| crystal | space group | case | method | remark | result |
|---|---|---|---|---|---|
| (11-20) Hf4InC2Sb surface | P-6m2, No. 187 | 6.7 Å film | DFT-LDA | - | work function φ 3.6 eV |
| VAlO3 | P21/m | (100) surface, 14.7 Å film | vdW-DF2 | not the ground state | calculated band gap 0.3 eV |
| Hf2CrIn | P4/mmm | - | PET-OMat-S (machine-learned potential) | - | B_0 107 GPa |
| Y2Ir3Ga | R-3m, No. 166 | - | r2SCAN+D3(BJ)-ATM | - | electronic density of states near the Fermi level (within about 0.4 eV) 0.587 states/eV per atom |
| BaZnGa | Pnma, No. 62 | neutral Ga-on-Zn antisite defect (Ga_Zn), 24-atom cell | r²SCAN | - | electronic density of states near the Fermi level (within about 0.4 eV) 0.595 states/eV per atom |
| Hf5TaFe4 | P4/mmm | (110) surface, 4.4 Å film | HSE | - | work function φ 4.0 eV |
| TiMnSb | Pnma, No. 62 | - | GGA-PBEsol | - | B_0 125 GPa |
| Mg2CdHgSe4 | I-4 | - | WC | - | V/N 28 Å³ per atom |
| YTi2Ir2 | - | (100) slab, about 8 Å thick (on the ordered crystal's own axes), with Rh for the outermost Ir | HSE | doubtful | work function φ 3.6 eV |
| CsLaSTe | R3m, No. 160 | neutral vacancy on the Cs sublattice (V_Cs), 28-atom cell | vdW-DF-C09 | doubtful | net spin magnetisation per cell 0.143 μ_B; highest spin magnetic moment among all atomic sites 0.019 μ_B |
| (11-20) O3-sodium titanium disulfide surface | - | 13.9 Å film | GGA-PBEsol | - | surface formation energy 0.6 J m⁻² |
| Ti2Pt2Pd | P4/mbm | (100) surface, 10.9 Å film | HISS+SOC | - | electronic density of states near the Fermi level (within about 0.2 eV) 0.506 states/eV per atom |
| Fe2CoNi5 | Cmmm, No. 65 | - | DFT-LDA | - | magnetic moment per atom 1.3 μB per atom |
| Cs2SiH6 | Fm-3m, No. 225 | neutral vacancy on the Si sublattice (V_Si), 36-atom cell, from the pure elements | mBEEF | doubtful: it includes the strain energy of another functional's geometry | defect formation enthalpy ΔH_f 2.0 eV |
| Sc4Pt2AgCu | R-3m, No. 166 | neutral vacancy on the Pt sublattice (V_Pt), 32-atom cell, from the pure elements | HSE | doubtful: it includes the strain energy of another functional's geometry | defect formation enthalpy ΔH_f 3.6 eV |
| Ge2Si3C3 | Pm, No. 6 | Ge-site In (In_Ge) (site 2 of 2), 1 in 8 | r²SCAN | - | a-axis lattice constant 4.827 Å; b-axis lattice constant 3.150 Å; cell parameter along the c axis 6.950 Å; mean separation between the doped site and its nearest neighbour (NN) 2.208 Å; relative variation of the volume per atom 1.422 % |